Computed values

Q: What does PBEsol give for the O adatom on the (111) surface of copper (space group Fm-3m, #225) (unreconstructed (332) vicinal face with 11.7 Å terraces, close-packed B ledges (triangular microfacets) decorated with one oxygen atom per 7.6 Å, each attached to 2 Cu at the ledge's edge and 1 at its foot) (remark: not checked against measurements; on a coarse k-mesh; may be a saddle)?
A: The energy above the most favorable binding site at the step is 0.27 eV.

Task: estimate the PBEsol result for adsorbed atomic C on the (0001) surface of Ru (space group P63/mmc) (unreconstructed, with the B step (close-packed, with a triangular microfacet), on the vicinal (01-19) surface with terraces 10.5 Å wide on average, between A and B steps in turn, one C per 8.1 Å of step, with C at the step, in an fcc hollow, bonded to 2 Ru of the step's edge and 1 Ru of the terrace) (remark: not checked against measurements; on a coarse k-mesh; may be a saddle).
Answer: energy above the most favorable binding site at the step 0.47 eV

Task: estimate the PBEsol result for the Cl adatom on the (111) surface of silver (space group Fm-3m, #225) (unreconstructed vicinal (557), A-type steps, 14.1 Å terraces, one Cl per 8.6 Å of step, Cl in an hcp site at the step, bound to 2 terrace and 1 step-foot Ag atoms) (remark: not checked against measurements; on a coarse k-mesh; may be a saddle).
Answer: energy above the most favorable binding site at the step 0.26 eV

Q: What does PBEsol give for the H adatom on the (111) surface of platinum (space group Fm-3m, #225) (unreconstructed, with the B step (close-packed, with a triangular microfacet), on the vicinal (332) surface with terraces 12.8 Å wide, one H per 8.3 Å of step, with H at the step, in an hcp hollow, bonded to 1 Pt of the terrace and 2 Pt of the step's foot) (remark: not checked against measurements; on a coarse k-mesh; may be a saddle)?
A: The energy above the most favorable binding site at the step is 0.28 eV.